{"formula": "thermal Mo ALD (Mo(N(CH3)2)4 + H2O) on Mo(321)", "case": "doses: 10 Pa for 2 s then 100 Pa for 10 s, with 5 s purges", "xc": "a mean-field microkinetic model on rev-vdW-DF2 (worse than guessing on published processes)", "remark": "this model missed its lab check; every site acts as a step edge in the model; the model has no sink for the precursor's carbon, so any that stays limits growth; saturation is unsure, as dense layers rebuild the surface; self-limited growth", "net Mo growth per cycle (400 °C) [atoms/nm²]": 1.5}